Computed values

When the (001) facet of orthorhombic LaFeSi2 [Cmcm] (d_slab = 10.0 Å) is calculated with DFT-PBEsol, the E_vac − EF is 3.78 eV. We ran HISS on the (110) facet of tetragonal BaLa3 [P4/mmm] (d_slab = 10.5 Å) and found that its E_vac − EF is 2.43 eV.